Computed values

compound	symmetry	system	theory	remark	result
4H-carborundum	#186	Al_{C} center, 4H, h-site C, charge +4, 1 unpaired electron, Al relaxed away from the site like an interstitial beside a vacancy, defect density 1e20 cm⁻³, without scattering by free carriers	HSE06 (partly with r²SCAN force constants) + T-matrix and Boltzmann transport	the same calculation in r2SCAN missed its lab check on dopants that give free carriers; the defect's scattering is probably a little low; leaves out scattering by the defect's spin or reorientation; rough, as its electronic state depends on the k-points	κL (⊥ c, 300 K) 129 W/m·K; lattice thermal conductivity along the c axis at room temperature 117 W/m·K
zinc-blende ZnS(110), with one H2S for each top Zn, a third of them split into SH and H	-	reaction S-H* + InMe3 → S-InMe2* + CH4 (first ligand exchange), 1.22 nm² cell	r²SCAN+rVV10	-	r(In-S), bond formed, in the product geometry 2.62 angstrom
the gas-phase protolysis VCl4 + HN(CH3)2 → V(N(CH3)2)Cl3 + HCl	-	-	transition-state theory with Eckart tunneling on PBE0-D3(BJ)//ωB97X-D3(BJ)	the same calculation in ωB97M-V missed its lab check on rates	log₁₀[k∞(100 °C)/(cm³ molec⁻¹ s⁻¹)] -16.1; log₁₀[k∞(200 °C)/(cm³ molec⁻¹ s⁻¹)] -15.7; log₁₀[k∞(300 °C)/(cm³ molec⁻¹ s⁻¹)] -15.4; log₁₀[k∞(400 °C)/(cm³ molec⁻¹ s⁻¹)] -15.1
V_Al near the Si3N4/Al0.25Ga0.75N interface on the polar faces of Al0.25Ga0.75N	-	interface 2: N-polar Al0.25Ga0.75N(000-1) against Si3N4, site 1.4 Å into Al0.25Ga0.75N with 4 N neighbours	hybrid DFT (HSE06)	one site in one model	total spin magnetic moment (q = -2) 1 μ_B; shortest distance between N atoms on opposite sides of the vacancy, charge state -2 2.88 angstrom; max. Hirshfeld spin per atom (N, q = -2) 0.67 μ_B
Si0.5Ge0.5(100) with Si-bonded OH and Ge-bonded H on each dimer, placed on alternate sides of the row	-	recoil ejection of H from the surface, H atom 0.64 Å below the topmost atom, with 1 H-Ge bond to the surface, 3.315 eV recoil along the outward surface normal, 1.22 nm² cell, 0 K, single trajectory	r²SCAN molecular dynamics	-	height of the H atom above its initial position at 2.26 fs 0.53 angstrom; height of the H atom above its initial position at 5.22 fs 1.05 angstrom; height of the H atom above its initial position at 9.55 fs 1.56 angstrom; height of the H atom above its initial position at 15.58 fs 2.05 angstrom
glassy In2O3	-	In atom (bonded to 6 O; 3.50 Å from the defect) at an O vacancy holding one H (charge -1; as H on metal; the missing O was bonded to 4 In; nearest metals In at 1.9 Å, In at 2.2 Å, In at 2.4 Å, In at 2.4 Å and In at 3.4 Å)	DFT (r2SCAN)	such values missed their lab check, which had only other elements; a learned potential made the glass; it may ionize in a larger cell; metals trap two of the electrons, and in HSE06 such forms are almost never as stable as charge +1; includes a lasting rearrangement of the glass	C_Q (e²qQ/h) of ¹¹⁵In -215 MHz; EFG tensor asymmetry 0.09
(CH3)3CNH2 adsorbed on Ir(111) precovered with 6.8 Cl per nm²	-	1.03 nm² cell	r²SCAN+rVV10//rev-vdW-DF2	the same calculation in rev-vdW-DF2 missed its lab check on clean surfaces	adsorption energy E_ads (negative = bound) -1.61 eV; change in E_ads with respect to the pristine surface (positive = less strongly bound) 0.22 eV
Mn_4 on clean Si(100)-p(2×2) with buckled dimers	-	lowest total energy among the structures sampled, no cluster-surface reaction	r²SCAN+rVV10	this method missed its lab check; includes a change of depth between the clusters; its magnetic state differs between methods; the flat form isn't level	splitting energy into 2-atom + 2-atom adsorbed clusters 0.23 eV